Calculated properties

Q: What does rVV10 give for Al1 In1 O3 [Cmc2_1, orthorhombic]?
A: The hole mass (harmonic mean over directions) is 1.836 m_e, the shear modulus (Hill average) is 40.68 GPa, the Young's modulus (Hill average) is 102.4 GPa and the Poisson's ratio (Hill average) is 0.259.

Q: What does PET-OMAD-S (machine-learned potential) give for Na2Ag2SeTe [P-6m2]?
A: The lowest optical phonon at the zone centre (negative if imaginary) is -42.81 cm⁻¹.

Q: What does DFT-PBEsol give for Hf1 Mn1 O3 [R-3, rhombohedral]?
A: The bulk modulus is 158 GPa.

Q: What does MACE-MPA-0+D3(BJ) (machine-learned potential) give for K2Ag2ZrSe4 [C2/m]?
A: The shear modulus (Hill average) is 19.73 GPa, the Young's modulus (Hill average) is 50.26 GPa, the Poisson's ratio (Hill average) is 0.274, the longitudinal speed of sound in a polycrystal is 3.471 km/s, the transverse speed of sound in a polycrystal is 1.937 km/s and the elastic Debye temperature is 220.8 K.

Q: What does DFT (r2SCAN) give for enargite-type Cu3PS4 (biaxially strained by -1.6% in the (001) plane)?
A: The lowest optical phonon at the zone centre (negative if imaginary) is 67.62 cm⁻¹, the mean electronic relative permittivity is 8.693 and the long-wavelength refractive index (mean over directions) is 2.948.

Task: estimate the SevenNet-0 (machine-learned potential) result for Al2 Cu2 Ni1 Pt1 Ti2 [P-4m2, tetragonal].
Answer: volume 13.8 Å³ per atom

Task: estimate the hybrid DFT (HSE06) result for ordered Sr0.25Ca0.75O [Pm-3m, cubic].
Answer: volume 14.7 Å³ per atom

Task: estimate the rev-vdW-DF2 result for Cd1 Pb2 S2 Se1 [P3m1, trigonal].
Answer: theoretical band gap 0.68 eV

Task: estimate the hybrid DFT (HSE06) result for Al7 As2 P2 Sb3 [I-4m2, tetragonal] (remark: doubtful: it includes the strain energy of another functional's geometry).
Answer: formation energy -0.46 eV per atom

Task: estimate the PET-OMat-S (machine-learned potential) result for K3 S1 Sc3 Se2 Te3 [Cm, monoclinic] (uniaxial strain ε = +0.8% along [100]).
Answer: volume 29.2 Å³ per atom

Q: What does DFT (r2SCAN) give for Bi2 Se3 [P2_1/m, monoclinic] (biaxially strained by -1.5% in the (100) plane)?
A: The static dielectric constant is 52.0.
In the lab, unstrained Bi2 Se3 (R-3m) shows a static permittivity of 113 (in the basal plane).

Task: estimate the optB88-vdW result for Ga1 In1 O4 Zn1 [R3m, rhombohedral] (under uniaxial strain of -4.5% in the [11-20] direction, other dimensions fixed).
Answer: energy relative to the unstrained cell 19.31 meV/atom and uniaxial stress, positive in tension -11.64 GPa

Task: estimate the DFT (LDA) result for rock-salt SrO [Fm-3m] (+1.5% uniaxial strain along [001]).
Answer: energy relative to the unstrained cell 2.050 meV/atom and uniaxial stress, positive in tension 2.604 GPa

Task: estimate the r²SCAN+D3(BJ) result for Cl7 Rb1 Sc2 [Cmmm, orthorhombic] (biaxially strained by -3% in the (001) plane).
Answer: volume 24.7 Å³ per atom

Task: estimate the vdW-DF-cx result for Au2GaAlO4 [P-6m2] (remark: doubtful: the gap is so narrow that the bands may be crossed or inverted).
Answer: theoretical smallest direct gap 1.817 eV

Task: estimate the DD-RSH-CAM result for Ag4Al4S5O3 [P1].
Answer: theoretical band gap 2.80 eV

Q: What does PET-OMAD-S (machine-learned potential) give for RuAl2 [Fddd]?
A: The volume is 13.7 Å³ per atom.

Task: estimate the DFT (LDA) result for Ag1 In2 [Fm-3m, cubic] (remark: without LO-TO splitting).
Answer: highest zone-center phonon 140 cm⁻¹

Q: What does hybrid DFT (HSE06) give for ordered In0.4Ga0.6Sb [R3m, rhombohedral] (remark: doubtful)?
A: The theoretical band gap is 0.20 eV.
Measurements on In0.4Ga0.6Sb (alloy, F-43m) find a band gap of 0.4 eV (polycrystal, 300 K, electrical and optical).

Task: estimate the PET-OMAD-S (machine-learned potential) result for C6 Ge5 W1 [C222, orthorhombic] (under 12 GPa pressure) (remark: without LO-TO splitting).
Answer: highest zone-center phonon 824 cm⁻¹

Q: What does r²SCAN+rVV10 give for Co1 Cu8 Ir1 Ni2 [I4/mmm, tetragonal] (remark: doubtful)?
A: The spin polarisation near the Fermi level is -21.09 %.

Task: estimate the MACE-MPA-0 (machine-learned potential) result for Ba2SrCu6Al3 [C2/m].
Answer: transverse speed of sound in a polycrystal 2.240 km/s and elastic Debye temperature 261.2 K

Task: estimate the DFT (r2SCAN) result for Mn1 Ni5 [P4/mmm, tetragonal] (remark: not the ground state).
Answer: volume 11.1 Å³ per atom

Task: estimate the DFT-PBEsol result for Al1 Cd2 Li1 O4 [I-42m, tetragonal].
Answer: elastic constant C33 129.6 GPa, elastic constant C44 44.05 GPa, Poisson's ratio (Hill average) 0.360, longitudinal speed of sound in a polycrystal 5.034 km/s, transverse speed of sound in a polycrystal 2.357 km/s and elastic Debye temperature 335.8 K